Relaxed structures from a DFT study of Hf on In's site next to interstitial O in InGaZnO4 (P2/m)

They can include metastable forms and reference structures, such as a clean host or a free molecule. Learned potentials proposed many of the starting structures, and made any amorphous part.

A periodic cell (Ga24HfIn23O97Zn24, charge -1), relaxed in HSE06:
169
Lattice="-6.6269 -7.6318 8.5523 -6.6422 7.5823 -8.6074 -3.3892 -9.5682 -8.6349" pbc="T T T"
O -9.951 -1.931 -14.942
Ga -8.35 -2.905 -14.733
O -13.189 -5.763 -12.86
O -6.739 -5.756 -12.788
O -8.377 -2.914 -12.79
O -10.022 -0.063 -12.781
O -9.99 -5.766 -12.685
O -11.639 -2.921 -12.678
O -8.318 2.819 -12.665
In -11.663 -4.846 -11.658
In -8.379 -4.813 -11.674
In -6.719 -1.927 -11.675
In -8.349 0.907 -11.664
In -10.022 -1.968 -11.649
O -11.808 -6.823 -10.768
O -8.376 -1.008 -10.669
O -8.372 -6.722 -10.55
O -6.773 -3.834 -10.635
O -10.019 -3.885 -10.546
Zn -11.695 -6.755 -8.793
Ga -13.339 -9.599 -8.667
Ga -14.986 -6.766 -8.672
Zn -5.043 -6.715 -8.66
Zn -8.352 -1.014 -8.676
Ga -6.704 -9.584 -8.639
Ga -8.383 -6.736 -8.604
Ga -10.033 -3.877 -8.584
Zn -6.712 -3.857 -8.64
Ga -5.043 -1 -8.594
Ga -6.67 1.858 -8.599
O -10.053 -2 -8.452
O -13.383 -7.728 -8.371
O -6.767 -7.706 -8.416
O -8.419 -4.858 -8.4
O -11.629 -4.83 -8.35
O -6.705 3.741 -8.419
O -9.989 -7.659 -8.343
O -4.996 -4.773 -8.298
O -6.64 -1.919 -8.275
O -8.256 0.917 -8.312
O -13.375 -9.645 -6.476
O -6.721 -9.61 -6.48
O -15.043 -6.779 -6.473
O -8.4 -6.755 -6.464
O -10.061 -3.872 -6.477
O -11.727 -1.071 -6.544
O -6.675 1.865 -6.466
O -8.31 4.744 -6.488
O -9.948 -9.56 -6.373
O -4.966 -6.677 -6.353
O -13.252 -3.871 -6.364
O -3.417 -3.874 -6.427
O -5.065 -1.006 -6.416
O -9.822 1.948 -6.396
O -11.592 -6.7 -6.339
O -6.627 -3.823 -6.331
O -8.268 -0.956 -6.314
O -4.915 4.784 -6.327
Ga -8.331 -10.525 -6.175
Ga -9.998 -7.681 -6.159
Ga -8.269 0.925 -6.152
Zn -11.665 -10.572 -6.088
Zn -5.011 -10.497 -6.051
Zn -13.318 -7.694 -6.123
Zn -6.688 -7.671 -6.067
Ga -3.356 -7.646 -6.113
Ga -11.635 -4.826 -6.145
Ga -5.013 -4.794 -6.115
Ga -6.662 -1.935 -6.123
Zn -8.364 -4.803 -6.044
Zn -10.021 -1.889 -5.963
Zn -3.361 -1.933 -6.045
Zn -4.998 0.93 -6.032
Zn -6.637 3.79 -6.033
O -10.602 0.127 -4.421
O -8.34 -10.531 -4.235
O -9.993 -7.695 -4.218
O -11.641 -4.846 -4.203
O -5.011 -4.801 -4.18
O -13.271 -1.991 -4.239
O -6.651 -1.945 -4.186
O -8.207 1.005 -4.212
O -10.166 -13.128 -4.079
O -11.686 -10.472 -4.104
O -13.313 -7.657 -4.125
O -6.637 -7.672 -4.086
O -8.266 -4.861 -4.069
O -3.306 -1.903 -4.058
O -9.809 -2.204 -4.04
O -4.966 0.947 -4.048
Hf -10.072 1.796 -3.37
In -8.357 -12.478 -3.183
In -10.003 -9.598 -3.108
In -6.682 -9.592 -3.083
In -8.309 -6.753 -3.082
In -11.653 -6.748 -3.116
In -13.287 -3.887 -3.107
In -3.336 -3.819 -3.054
In -11.553 -1.123 -3.115
In -8.332 -0.988 -3.117
In -4.99 -0.975 -3.066
In -3.338 1.903 -3.052
In -11.742 -12.362 -3.028
In -5.016 -6.701 -3.035
In -9.935 -3.959 -2.997
In -6.661 -3.85 -3.049
In -6.641 1.887 -3.029
O -11.73 -14.343 -2.1
O -6.743 -11.518 -2.115
O -8.36 -8.658 -2.102
O -10 -5.849 -2.071
O -3.365 -5.734 -2.052
O -11.644 -2.959 -2.071
O -5.006 -2.889 -2.071
O -6.679 -0.059 -2.075
O -8.249 -14.375 -1.986
O -9.994 -11.456 -1.952
O -11.663 -8.633 -1.98
O -13.294 -5.781 -1.991
O -1.646 -2.839 -1.955
O -9.933 0.062 -1.957
O -5.035 -8.614 -1.943
O -6.664 -5.767 -1.94
O -8.273 -2.907 -1.914
O -3.301 -0.005 -1.949
Zn -6.695 -11.497 -0.132
Zn -8.345 -8.635 -0.123
Zn -9.981 -5.773 -0.082
Zn -11.612 -2.9 -0.079
Zn -4.988 -2.881 -0.081
Zn -6.643 -0.036 -0.09
Ga -10.015 -11.486 -0.034
Ga -5.037 -8.617 0.019
Ga -6.665 -5.771 0.019
Zn -3.33 -5.723 -0.049
Ga -8.29 -2.914 0.019
Ga -1.657 -2.843 -0.006
O -1.675 -0.949 0.143
O -9.95 -15.263 0.214
O -8.411 -12.474 0.178
O -10.064 -9.602 0.189
O -11.695 -6.758 0.159
O -5.039 -6.728 0.173
O -6.675 -3.883 0.185
O -8.356 -1.02 0.2
O -11.559 -0.948 0.245
O -6.657 -9.567 0.253
O -8.288 -6.71 0.265
O -9.909 -3.834 0.278
O -3.261 -3.758 0.277
O -4.918 -0.936 0.299
O -6.726 -5.798 2.075
O -8.316 -2.938 2.132
O -9.911 -5.712 2.243
O -8.264 -8.587 2.26
O -4.895 -2.836 2.28
Ga -6.657 -9.572 2.416
Ga -8.306 -6.703 2.417
Ga -3.266 -3.775 2.444
Zn -8.333 -12.429 2.504
Ga -9.926 -3.827 2.457
Zn -4.957 -6.666 2.628
Zn -6.578 -3.899 2.629
O -5.13 -5.367 4.186
O -8.309 -6.665 4.37
In -8.266 -8.576 5.468
In -6.697 -5.61 5.482
O -6.544 -7.58 6.371
Zn -6.591 -7.605 8.395

A periodic cell (Ga24HfIn23O97Zn24, charge +1), relaxed in HSE06:
169
Lattice="-6.6269 -7.6318 8.5523 -6.6422 7.5823 -8.6074 -3.3892 -9.5682 -8.6349" pbc="T T T"
O -9.898 -1.99 -15.041
Ga -8.363 -2.928 -14.536
O -13.337 -5.764 -12.838
O -6.739 -5.748 -12.807
O -10.005 -0.131 -12.827
O -9.972 -5.759 -12.701
O -11.623 -2.907 -12.705
O -8.353 -2.928 -12.7
O -8.333 2.748 -12.638
In -11.665 -4.822 -11.714
In -8.36 0.84 -11.701
In -8.354 -4.842 -11.604
In -10.019 -1.976 -11.597
In -6.663 -1.96 -11.586
O -11.685 -6.729 -10.708
O -8.351 -1.024 -10.651
O -10.019 -3.903 -10.559
O -6.697 -3.891 -10.633
O -8.358 -6.736 -10.539
O -6.682 1.749 -10.49
Zn -11.666 -6.72 -8.72
Zn -5.035 -6.711 -8.694
Ga -11.606 -0.98 -8.659
Zn -8.323 -1.01 -8.657
Ga -13.328 -9.594 -8.635
Ga -6.746 -9.579 -8.562
Ga -8.373 -6.732 -8.592
Ga -10.019 -3.873 -8.611
Zn -6.672 -3.864 -8.645
Ga -4.997 -1.006 -8.567
O -10.019 -2.01 -8.527
Ga -6.674 1.818 -8.541
O -13.378 -7.721 -8.436
O -6.754 -7.692 -8.382
O -8.412 -4.845 -8.4
O -6.718 3.715 -8.422
O -9.976 -7.656 -8.314
O -11.609 -4.795 -8.302
O -4.954 -4.781 -8.282
O -6.609 -1.914 -8.283
O -8.3 0.927 -8.245
O -13.478 -9.68 -6.586
O -11.554 -0.969 -6.645
O -6.743 -9.609 -6.459
O -15.016 -6.756 -6.494
O -8.402 -6.739 -6.458
O -9.977 -9.546 -6.356
O -3.376 -3.862 -6.421
O -13.23 -3.789 -6.37
O -10.053 -3.845 -6.417
O -6.599 -3.824 -6.351
O -5.016 -1.027 -6.422
O -6.683 1.844 -6.442
O -8.344 4.692 -6.448
O -4.931 4.838 -6.396
O -11.61 -6.683 -6.349
O -4.945 -6.68 -6.336
O -8.253 -0.98 -6.304
O -9.92 1.879 -6.258
Ga -8.363 -10.528 -6.161
Ga -10.002 -7.662 -6.162
Ga -3.334 -7.647 -6.153
Zn -11.691 -10.544 -6.105
Zn -5.032 -10.52 -6.068
Zn -13.323 -7.693 -6.115
Zn -6.681 -7.651 -6.085
Ga -11.647 -4.794 -6.134
Zn -8.336 -4.794 -6.087
Ga -4.976 -4.792 -6.142
Ga -6.625 -1.942 -6.143
Ga -8.297 0.916 -6.139
Zn -9.98 -1.926 -5.974
Zn -3.288 -1.931 -5.998
Zn -4.97 0.913 -6.035
Zn -6.638 3.775 -6.033
O -12.654 -1.599 -4.486
O -8.355 -10.527 -4.222
O -10 -7.68 -4.221
O -11.683 -4.832 -4.188
O -5.021 -4.802 -4.2
O -6.653 -1.958 -4.198
O -8.262 0.932 -4.201
O -9.997 -13.384 -4.114
O -11.668 -10.522 -4.119
O -13.286 -7.724 -4.129
O -6.665 -7.649 -4.106
O -8.322 -4.78 -4.103
O -4.967 0.94 -4.051
O -10 -1.853 -3.976
O -3.376 -1.918 -4.015
O -11.551 0.833 -3.973
In -11.668 -12.444 -3.119
In -8.356 -12.429 -3.096
In -9.997 -9.584 -3.11
In -6.687 -9.563 -3.113
In -11.645 -6.752 -3.116
In -8.34 -6.711 -3.109
In -5.023 -6.705 -3.106
In -9.996 -3.871 -3.125
In -6.677 -3.854 -3.076
In -3.375 -3.859 -3.058
In -8.252 -0.982 -3.112
In -9.913 1.92 -3.131
In -6.625 1.887 -3.056
In -3.335 1.904 -3.06
In -5.022 -0.987 -3.046
In -13.36 -4.013 -2.93
In -1.819 -0.955 -2.875
Hf -11.533 -0.946 -2.708
O -11.699 -14.368 -2.128
O -6.699 -11.473 -2.109
O -8.354 -8.626 -2.108
O -10.014 -5.773 -2.1
O -3.381 -5.792 -2.082
O -11.697 -2.934 -2.127
O -6.662 -0.034 -2.054
O -8.349 -14.349 -2
O -10.004 -11.482 -1.99
O -11.626 -8.633 -1.967
O -5.028 -8.591 -1.983
O -6.691 -5.75 -1.991
O -8.337 -2.891 -1.964
O -5.052 -2.915 -2.042
O -9.844 0.035 -1.99
O -3.403 0.021 -1.87
O -1.793 -2.944 -1.833
O -11.53 -0.952 -0.344
Ga -8.352 -14.331 -0.056
Zn -6.664 -11.469 -0.13
Zn -8.322 -8.596 -0.131
Zn -9.964 -5.769 -0.115
Ga -6.675 -5.755 -0.055
Zn -3.352 -5.74 -0.103
Zn -11.635 -2.927 -0.065
Zn -5.012 -2.893 -0.065
Zn -6.64 -0.023 -0.07
Ga -9.988 -11.483 -0.038
Ga -8.33 -2.904 -0.026
Zn -0.021 0 -0.007
O -8.378 -12.454 0.143
O -5.07 -6.68 0.114
Ga -1.719 -2.901 0.071
O -10.014 -9.606 0.163
O -6.588 -9.509 0.237
O -11.671 -6.76 0.189
O -6.733 -3.889 0.205
O -8.354 -1.02 0.198
O -1.733 -0.993 0.198
O -9.95 -15.266 0.251
O -8.258 -6.669 0.298
O -9.929 -3.83 0.289
O -4.95 -0.954 0.344
O -3.323 -3.831 0.382
O -8.35 -2.907 2.148
Ga -6.543 -9.484 2.238
O -8.196 -8.575 2.245
O -6.665 -5.794 2.221
O -9.883 -5.712 2.267
O -4.938 -2.838 2.286
Ga -9.939 -3.832 2.438
Zn -8.289 -12.387 2.542
Ga -8.272 -6.701 2.479
Zn -6.644 -3.843 2.525
Ga -3.327 -3.817 2.459
Zn -4.971 -6.702 2.622
O -8.326 -6.72 4.428
O -7.173 -9.854 4.583
In -6.645 -5.732 5.479
O -6.689 -7.677 6.485

A periodic cell (Ga24HfIn23O97Zn24, charge +1), relaxed in HSE06:
169
Lattice="-6.6269 -7.6318 8.5523 -6.6422 7.5823 -8.6074 -3.3892 -9.5682 -8.6349" pbc="T T T"
O -9.947 -1.938 -14.98
Ga -8.35 -2.922 -14.724
O -13.283 -5.834 -12.814
O -6.717 -5.763 -12.797
O -8.366 -2.921 -12.8
O -10.01 -0.071 -12.806
O -10.008 -5.78 -12.676
O -11.64 -2.913 -12.703
O -8.312 2.806 -12.679
In -11.657 -4.816 -11.693
In -8.361 -4.819 -11.675
In -10.009 -1.968 -11.674
In -6.696 -1.944 -11.67
In -8.34 0.893 -11.684
O -11.777 -6.797 -10.721
O -6.735 -3.852 -10.664
O -8.369 -1.015 -10.684
O -8.372 -6.726 -10.562
O -5.146 -6.678 -10.624
O -10.012 -3.881 -10.567
Zn -11.674 -6.738 -8.703
Zn -6.7 -3.848 -8.676
Zn -8.346 -1.009 -8.701
Ga -13.345 -9.609 -8.618
Ga -14.991 -6.759 -8.62
Ga -8.376 -6.736 -8.614
Zn -5.065 -6.699 -8.628
Ga -10.017 -3.879 -8.615
Ga -5.037 -0.997 -8.591
Ga -6.678 1.848 -8.604
O -10.05 -2.002 -8.454
O -13.379 -7.728 -8.405
O -6.772 -7.718 -8.413
O -8.41 -4.854 -8.417
O -6.727 3.724 -8.389
O -9.977 -7.663 -8.345
O -11.618 -4.806 -8.34
O -4.99 -4.756 -8.286
O -6.644 -1.91 -8.282
O -8.274 0.921 -8.299
O -13.382 -9.643 -6.501
O -6.736 -9.614 -6.474
O -15.039 -6.776 -6.506
O -8.399 -6.748 -6.472
O -10.045 -3.876 -6.464
O -11.692 -1.063 -6.531
O -9.949 -9.556 -6.38
O -11.595 -6.694 -6.371
O -4.962 -6.675 -6.366
O -3.397 -3.864 -6.441
O -13.245 -3.844 -6.365
O -5.055 -1.011 -6.434
O -6.696 1.841 -6.426
O -9.882 1.91 -6.371
O -8.341 4.707 -6.437
O -6.621 -3.811 -6.336
O -8.279 -0.955 -6.296
O -4.923 4.77 -6.324
Ga -8.338 -10.534 -6.175
Ga -9.992 -7.675 -6.163
Ga -11.634 -4.814 -6.159
Ga -8.291 0.921 -6.152
Zn -11.661 -10.551 -6.098
Zn -5.027 -10.512 -6.078
Zn -13.315 -7.691 -6.11
Zn -6.691 -7.672 -6.087
Ga -3.359 -7.645 -6.122
Zn -8.337 -4.806 -6.08
Ga -5.004 -4.78 -6.146
Ga -6.658 -1.929 -6.139
Zn -3.341 -1.923 -6.06
Zn -9.997 -1.943 -6.028
Zn -4.989 0.923 -6.05
Zn -6.647 3.773 -6.035
O -11.003 0.423 -4.312
O -8.349 -10.533 -4.23
O -10.001 -7.682 -4.227
O -11.64 -4.829 -4.219
O -5.007 -4.799 -4.208
O -13.258 -1.977 -4.202
O -6.656 -1.936 -4.193
O -8.305 0.977 -4.172
O -10.02 -13.348 -4.058
O -11.651 -10.508 -4.115
O -13.293 -7.672 -4.129
O -6.649 -7.651 -4.106
O -8.292 -4.808 -4.095
O -3.306 -1.909 -4.071
O -4.966 0.936 -4.059
O -9.934 -1.979 -4.033
In -11.696 -12.404 -3.103
In -8.355 -12.414 -3.107
In -10.003 -9.576 -3.105
In -6.682 -9.567 -3.111
In -11.648 -6.735 -3.108
In -8.325 -6.726 -3.107
In -5.016 -6.698 -3.088
In -13.299 -3.9 -3.111
In -9.956 -3.903 -3.08
In -6.655 -3.849 -3.089
In -3.339 -3.828 -3.086
In -8.292 -1.007 -3.072
In -4.981 -0.982 -3.071
Hf -9.947 1.867 -3.123
In -3.342 1.895 -3.056
In -11.614 -1.138 -2.952
In -6.616 1.877 -3.047
O -6.707 -11.497 -2.114
O -8.353 -8.64 -2.116
O -9.997 -5.805 -2.097
O -3.369 -5.746 -2.088
O -5.009 -2.899 -2.088
O -6.668 -0.043 -2.073
O -8.255 -14.379 -1.976
O -10.001 -11.474 -1.977
O -11.656 -8.629 -1.983
O -5.024 -8.606 -1.976
O -13.304 -5.79 -1.993
O -6.665 -5.754 -1.977
O -11.643 -3.017 -2.043
O -8.305 -2.902 -1.955
O -1.66 -2.86 -1.951
O -3.306 -0.014 -1.943
O -9.946 0.062 -1.948
Zn -6.684 -11.474 -0.119
Zn -8.334 -8.618 -0.134
Zn -9.977 -5.771 -0.112
Zn -3.314 -5.717 -0.122
Zn -4.992 -2.888 -0.105
Zn -6.633 -0.035 -0.078
Ga -10.01 -11.478 -0.036
Ga -5.034 -8.642 -0.044
Ga -6.7 -5.749 -0.045
Zn -11.619 -2.938 -0.047
Ga -8.308 -2.907 -0.011
Ga -1.676 -2.868 -0.008
Ga -3.328 -0.028 0.002
O -8.399 -12.461 0.146
O -5.058 -6.728 0.145
O -9.961 -15.256 0.183
O -10.048 -9.595 0.168
O -11.696 -6.747 0.163
O -6.698 -3.87 0.163
O -11.555 -0.979 0.22
O -8.354 -1.025 0.176
O -1.701 -0.985 0.184
O -6.644 -9.545 0.254
O -8.283 -6.695 0.263
O -9.898 -3.84 0.305
O -3.278 -3.783 0.297
O -4.925 -0.959 0.306
O -6.711 -5.762 2.082
Zn -4.968 -6.677 2.241
O -8.319 -2.919 2.157
O -8.237 -8.565 2.277
O -9.894 -5.722 2.263
O -4.912 -2.855 2.302
Ga -6.637 -9.549 2.449
Ga -9.924 -3.838 2.446
Ga -3.292 -3.801 2.45
Zn -8.322 -12.414 2.498
Ga -8.285 -6.688 2.452
Zn -6.623 -3.853 2.578
O -5.083 -5.905 4.3
O -8.284 -6.664 4.411
In -8.286 -8.593 5.474
In -6.738 -5.658 5.66
O -6.586 -7.613 6.463
Zn -6.615 -7.629 8.504

A periodic cell (Ga24HfIn23O97Zn24, net moment 1 μB), relaxed in HSE06:
169
Lattice="-6.6269 -7.6318 8.5523 -6.6422 7.5823 -8.6074 -3.3892 -9.5682 -8.6349" pbc="T T T"
O -9.897 -1.991 -15.046
Ga -8.363 -2.93 -14.537
O -13.336 -5.765 -12.841
O -6.738 -5.749 -12.81
O -10.004 -0.131 -12.829
O -9.971 -5.759 -12.702
O -11.622 -2.907 -12.708
O -8.352 -2.928 -12.7
O -8.332 2.748 -12.641
In -11.664 -4.822 -11.715
In -8.36 0.839 -11.703
In -8.354 -4.842 -11.604
In -10.019 -1.976 -11.598
In -6.662 -1.96 -11.587
O -11.685 -6.729 -10.708
O -10.02 -3.903 -10.557
O -6.697 -3.891 -10.632
O -8.352 -1.023 -10.65
O -8.358 -6.736 -10.539
O -6.683 1.748 -10.49
Zn -11.667 -6.719 -8.72
Zn -5.035 -6.71 -8.695
Ga -11.606 -0.98 -8.66
Zn -8.323 -1.01 -8.658
Ga -13.327 -9.593 -8.635
Ga -6.745 -9.579 -8.564
Ga -8.372 -6.731 -8.591
Ga -10.018 -3.872 -8.611
Zn -6.672 -3.864 -8.645
Ga -4.996 -1.006 -8.568
O -10.02 -2.008 -8.523
Ga -6.674 1.818 -8.543
O -13.377 -7.721 -8.437
O -6.753 -7.693 -8.382
O -8.412 -4.844 -8.397
O -6.718 3.714 -8.426
O -9.977 -7.655 -8.314
O -11.609 -4.794 -8.3
O -4.953 -4.78 -8.281
O -6.609 -1.913 -8.281
O -8.3 0.927 -8.245
O -13.478 -9.681 -6.591
O -11.555 -0.967 -6.644
O -6.742 -9.611 -6.462
O -15.015 -6.756 -6.496
O -8.401 -6.74 -6.459
O -8.343 4.691 -6.452
O -9.977 -9.548 -6.36
O -11.611 -6.682 -6.35
O -3.374 -3.861 -6.421
O -13.23 -3.787 -6.37
O -10.052 -3.844 -6.416
O -6.598 -3.823 -6.352
O -5.015 -1.026 -6.423
O -6.683 1.845 -6.444
O -4.931 4.836 -6.402
O -4.944 -6.68 -6.338
O -8.254 -0.979 -6.304
O -9.92 1.878 -6.261
Ga -8.362 -10.529 -6.163
Ga -10.002 -7.663 -6.165
Ga -3.334 -7.649 -6.156
Zn -11.692 -10.544 -6.107
Zn -5.029 -10.52 -6.07
Zn -13.322 -7.695 -6.117
Zn -6.679 -7.653 -6.089
Ga -11.647 -4.794 -6.136
Zn -8.335 -4.794 -6.091
Ga -4.976 -4.792 -6.145
Ga -6.625 -1.941 -6.145
Ga -8.297 0.917 -6.14
Zn -9.979 -1.925 -5.976
Zn -3.287 -1.93 -6.001
Zn -4.97 0.914 -6.037
Zn -6.636 3.776 -6.034
O -12.653 -1.6 -4.485
O -8.353 -10.528 -4.226
O -9.999 -7.68 -4.224
O -11.684 -4.831 -4.189
O -5.021 -4.801 -4.202
O -6.652 -1.957 -4.2
O -8.262 0.932 -4.203
O -9.995 -13.385 -4.117
O -11.667 -10.523 -4.122
O -13.285 -7.723 -4.131
O -6.665 -7.648 -4.109
O -8.322 -4.779 -4.106
O -4.967 0.94 -4.054
O -10.001 -1.852 -3.977
O -3.375 -1.918 -4.019
O -11.549 0.83 -3.975
In -11.667 -12.444 -3.12
In -8.355 -12.429 -3.097
In -9.997 -9.585 -3.112
In -6.686 -9.563 -3.116
In -11.644 -6.752 -3.118
In -8.34 -6.711 -3.112
In -5.023 -6.705 -3.109
In -9.996 -3.87 -3.127
In -6.676 -3.854 -3.078
In -3.375 -3.859 -3.061
In -8.252 -0.982 -3.114
In -9.913 1.921 -3.132
In -6.625 1.888 -3.056
In -3.334 1.904 -3.061
In -5.022 -0.986 -3.048
In -13.36 -4.014 -2.932
In -1.819 -0.955 -2.877
Hf -11.531 -0.945 -2.707
O -11.698 -14.37 -2.128
O -6.699 -11.473 -2.11
O -8.354 -8.625 -2.109
O -10.014 -5.772 -2.101
O -3.381 -5.79 -2.083
O -11.699 -2.933 -2.128
O -6.662 -0.034 -2.054
O -8.349 -14.349 -2.001
O -10.004 -11.482 -1.989
O -11.625 -8.633 -1.966
O -5.028 -8.59 -1.983
O -6.691 -5.75 -1.992
O -8.338 -2.891 -1.967
O -5.051 -2.915 -2.044
O -9.843 0.036 -1.992
O -3.403 0.021 -1.873
O -1.793 -2.945 -1.836
O -11.529 -0.952 -0.352
Ga -8.351 -14.331 -0.057
Zn -6.664 -11.469 -0.132
Zn -8.322 -8.597 -0.134
Zn -9.964 -5.769 -0.116
Ga -6.675 -5.755 -0.056
Zn -3.352 -5.74 -0.105
Zn -11.635 -2.926 -0.065
Zn -5.011 -2.893 -0.067
Zn -6.64 -0.023 -0.07
Ga -9.987 -11.482 -0.038
Ga -8.33 -2.904 -0.028
Zn -0.02 -0.001 -0.007
O -8.376 -12.453 0.144
O -5.069 -6.679 0.114
Ga -1.719 -2.901 0.068
O -9.949 -15.267 0.248
O -10.012 -9.605 0.165
O -6.587 -9.508 0.237
O -11.671 -6.759 0.19
O -6.732 -3.89 0.202
O -8.354 -1.021 0.195
O -1.733 -0.994 0.192
O -8.258 -6.67 0.297
O -9.929 -3.831 0.284
O -4.95 -0.954 0.341
O -3.323 -3.832 0.378
O -8.349 -2.908 2.142
Ga -6.542 -9.484 2.238
O -8.194 -8.574 2.244
O -6.664 -5.794 2.217
O -9.881 -5.714 2.263
O -4.937 -2.839 2.281
Ga -9.939 -3.832 2.436
Zn -8.288 -12.388 2.539
Ga -8.271 -6.701 2.477
Zn -6.644 -3.842 2.523
Ga -3.326 -3.817 2.457
Zn -4.971 -6.701 2.622
O -8.323 -6.722 4.426
O -7.174 -9.856 4.578
In -6.644 -5.732 5.478
O -6.689 -7.68 6.483

A periodic cell (Ga24HfIn23O97Zn24, net moment 1 μB), relaxed in HSE06:
169
Lattice="-6.6269 -7.6318 8.5523 -6.6422 7.5823 -8.6074 -3.3892 -9.5682 -8.6349" pbc="T T T"
O -9.948 -1.933 -14.965
Ga -8.349 -2.911 -14.733
O -13.248 -5.792 -12.838
O -6.724 -5.759 -12.799
O -8.37 -2.916 -12.798
O -10.014 -0.067 -12.793
O -9.998 -5.772 -12.686
O -11.639 -2.916 -12.689
O -8.316 2.81 -12.671
In -11.662 -4.835 -11.68
In -8.368 -4.817 -11.681
In -10.014 -1.969 -11.661
In -6.705 -1.937 -11.677
In -8.344 0.899 -11.67
O -11.797 -6.813 -10.759
O -6.749 -3.846 -10.657
O -8.37 -1.015 -10.678
O -8.371 -6.724 -10.561
O -10.014 -3.886 -10.56
Zn -11.685 -6.749 -8.767
Ga -13.342 -9.601 -8.651
Ga -14.988 -6.763 -8.654
Zn -5.051 -6.708 -8.652
Zn -6.703 -3.854 -8.666
Zn -8.347 -1.014 -8.69
Ga -8.377 -6.737 -8.614
Ga -10.022 -3.882 -8.605
Ga -5.04 -0.999 -8.597
Ga -6.673 1.853 -8.604
O -10.048 -2.006 -8.453
O -13.381 -7.727 -8.391
O -6.766 -7.711 -8.42
O -8.41 -4.857 -8.413
O -6.714 3.734 -8.407
O -9.983 -7.658 -8.348
O -11.62 -4.823 -8.347
O -4.992 -4.767 -8.294
O -6.639 -1.918 -8.282
O -8.26 0.916 -8.311
O -13.378 -9.642 -6.493
O -6.726 -9.61 -6.477
O -15.041 -6.777 -6.495
O -8.396 -6.754 -6.471
O -10.049 -3.884 -6.473
O -11.708 -1.084 -6.545
O -6.684 1.853 -6.451
O -8.325 4.729 -6.464
O -9.946 -9.557 -6.38
O -11.593 -6.7 -6.355
O -4.962 -6.677 -6.361
O -13.25 -3.864 -6.372
O -3.405 -3.871 -6.438
O -5.06 -1.009 -6.426
O -9.842 1.935 -6.396
O -6.621 -3.818 -6.333
O -8.273 -0.958 -6.31
O -4.92 4.78 -6.329
Ga -8.331 -10.529 -6.174
Ga -9.994 -7.676 -6.165
Ga -11.634 -4.825 -6.158
Ga -8.277 0.922 -6.156
Zn -11.664 -10.555 -6.099
Zn -5.016 -10.502 -6.064
Zn -13.317 -7.691 -6.12
Zn -6.687 -7.672 -6.076
Ga -3.356 -7.645 -6.118
Zn -8.344 -4.809 -6.065
Ga -5.007 -4.789 -6.132
Ga -6.659 -1.934 -6.131
Zn -3.353 -1.93 -6.054
Zn -10.003 -1.933 -6.012
Zn -4.995 0.926 -6.043
Zn -6.642 3.782 -6.039
O -10.755 0.231 -4.397
O -8.342 -10.527 -4.231
O -9.994 -7.685 -4.225
O -11.639 -4.835 -4.216
O -5.005 -4.801 -4.194
O -13.268 -1.987 -4.229
O -6.65 -1.943 -4.189
O -8.252 0.982 -4.194
O -10.078 -13.234 -4.073
O -11.665 -10.491 -4.115
O -13.303 -7.664 -4.129
O -6.641 -7.658 -4.094
O -8.275 -4.834 -4.082
O -3.306 -1.909 -4.067
O -4.967 0.942 -4.056
O -9.861 -2.088 -4.043
Hf -10.021 1.823 -3.271
In -11.713 -12.385 -3.078
In -8.354 -12.429 -3.122
In -10.002 -9.582 -3.111
In -6.678 -9.574 -3.094
In -11.65 -6.74 -3.118
In -8.315 -6.737 -3.09
In -5.012 -6.699 -3.06
In -13.292 -3.894 -3.112
In -6.654 -3.852 -3.068
In -3.335 -3.826 -3.066
In -11.588 -1.125 -3.053
In -8.3 -1.002 -3.08
In -4.982 -0.978 -3.071
In -3.341 1.899 -3.057
In -9.944 -3.928 -3.049
In -6.632 1.883 -3.04
O -11.747 -14.327 -2.095
O -6.718 -11.5 -2.11
O -8.356 -8.647 -2.11
O -9.999 -5.821 -2.089
O -3.366 -5.741 -2.062
O -11.641 -2.981 -2.066
O -5.006 -2.893 -2.08
O -6.666 -0.051 -2.071
O -8.249 -14.375 -1.991
O -9.998 -11.461 -1.967
O -11.658 -8.63 -1.986
O -5.025 -8.605 -1.952
O -13.296 -5.784 -1.995
O -6.658 -5.762 -1.951
O -1.651 -2.849 -1.955
O -9.937 0.064 -1.961
O -8.287 -2.907 -1.937
O -3.302 -0.009 -1.949
Zn -6.687 -11.487 -0.12
Zn -8.342 -8.627 -0.129
Zn -9.98 -5.77 -0.102
Zn -3.324 -5.721 -0.074
Zn -11.615 -2.915 -0.072
Zn -4.989 -2.882 -0.094
Zn -6.634 -0.033 -0.081
Ga -10.014 -11.483 -0.035
Ga -5.034 -8.628 -0.004
Ga -6.681 -5.76 -0.003
Ga -8.3 -2.908 0.002
Ga -1.665 -2.854 -0.009
Ga -3.319 -0.021 -0.004
O -9.954 -15.259 0.193
O -8.406 -12.469 0.151
O -10.057 -9.6 0.176
O -11.695 -6.754 0.157
O -5.048 -6.728 0.196
O -6.687 -3.871 0.174
O -11.556 -0.961 0.23
O -8.355 -1.02 0.18
O -1.686 -0.966 0.161
O -6.653 -9.556 0.252
O -8.289 -6.703 0.258
O -9.905 -3.835 0.289
O -3.268 -3.766 0.283
O -4.918 -0.945 0.302
O -6.733 -5.771 2.069
O -8.322 -2.922 2.14
O -9.908 -5.716 2.247
O -8.253 -8.577 2.263
O -4.904 -2.845 2.287
Ga -6.652 -9.566 2.425
Ga -8.303 -6.695 2.428
Ga -9.929 -3.831 2.444
Ga -3.278 -3.785 2.443
Zn -8.329 -12.425 2.503
Zn -4.971 -6.681 2.451
Zn -6.611 -3.865 2.587
O -5.125 -5.598 4.215
O -8.301 -6.668 4.384
In -8.277 -8.586 5.467
In -6.717 -5.642 5.558
O -6.565 -7.599 6.412
Zn -6.603 -7.617 8.446
